crystal  system  theory  remark  energy of a hydroxyl with two nearby trapped electrons relative to the hydride in charge state -1 [eV]
H_i in a-In-Ga-Sn-O (In:Ga:Sn = 1:1:1)  avg. over sites  HISS  a learned potential made the glass; not checked against measurements; some of its traps are shallow in r2SCAN, and may ionise in a larger cell  -0.94